Calculated properties

| Compound | Symmetry | Case | Functional | Result |
|---|---|---|---|---|
| Al₂CuCo | - | slab model of the (110) surface, about 10 Å thick, with Ni for the outermost Al | r2SCAN meta-GGA | density of electronic states g(E) within roughly 0.2 eV on either side of the Fermi level 0.537 states/eV per atom; spin polarisation of the electronic states near the Fermi level -29.02 %; maximum local spin moment 1.876 μ_B |
| AlRu₂Ti | P4/mmm, #123 | (110)-oriented surface, 6.4 Å film | DFT (PBEsol) | density of electronic states g(E) within roughly 0.2 eV on either side of the Fermi level 0.862 states/eV per atom |
| SnGe2 | P3m1 | - | WC | density of electronic states g(E) within roughly 0.2 eV on either side of the Fermi level 0.056 states/eV per atom |
| CuNi | P6̄m2, #187 | (112̄0)-oriented surface, 6.2 Å film | DFT-LDA | density of electronic states g(E) within roughly 0.2 eV on either side of the Fermi level 1.238 states/eV per atom |